First-principles data

formula & symmetry & case & theory & remark & result \\
\hline
Pb$_{2}$CO$_{3}$Br$_{2}$ & P4/mbm, no. 127 & - & HSE06@PBE & - & computed band gap 3.74 eV \\
Al2PCl & R-3m & on the lattice of In2PCl & DFT (PBE) & - & mean distance to the nearest neighbour 2.836 Å; mean distance from the Al site to its 3 nearest neighbours 2.691 Å \\
manganese palladium fluoride MnPdF$_{4}$ & Cmmm, no. 65 & on the lattice of MnNiF4 & DFT (PBEsol) & - & mean distance to the nearest neighbour 1.960 Å; mean distance from the Pd site to its 6 nearest neighbours 2.132 Å \\
Nb$_{4}$AsP$_{3}$ & Cm, no. 8 & +1.6% biaxial strain in the (100) plane, other dimensions held & DFT (PBE) & doubtful & density of states within about 0.2 eV of the Fermi level 0.164 states/eV per atom \\
NaCl-type SnSe & - & -0.75% uniaxial strain along [001] & DFT (PBEsol) & - & lowest optical phonon at the zone centre (negative if imaginary) 40.18 cm⁻¹ \\
Ge$_{3}$Si$_{2}$C$_{3}$ & Pm, no. 6 & +0.8% biaxial strain in the (100) plane & DFT (PBEsol) & - & volume 13.9 Å³/atom \\
ReTeMo$_{2}$O$_{12}$ & I4mm, no. 107 & - & DFT (PBE) & - & density 5.173 g/cm³; mean distance to the nearest neighbour 1.860 Å; lattice constant a 7.602 Å; lattice constant c 7.750 Å; mean distance from the Re site to its 6 nearest neighbours 1.896 Å \\
barium titanium oxide Ba$_{2}$TiO$_{4}$ & I4/mmm, no. 139 & - & HSE06 hybrid DFT & - & computed band gap 3.24 eV \\